## coincidence interface of Mo(110) with Ti-terminated TiN(111), 14:13 coincidence cell, rotation angle 0.8°, TiN strained by 0.2% and -2.7%
DFT (r2SCAN) results
remark: an idealized interface
lowest formation energy of an interfacial Mo vacancy (against bulk Mo): 2.84 eV
lowest formation energy of an interfacial Mo interstitial (against bulk Mo): 5.13 eV

## coincidence interface of Mo(110) with Ti(0001), 15:14 surface cells in registry, relative rotation 0.4°, titanium strained by 1.4% and -0.6%
DFT (r2SCAN) results
remark: an idealized interface; the partner has distorted
lowest formation energy of an interfacial Mo vacancy (against bulk Mo): 1.74 eV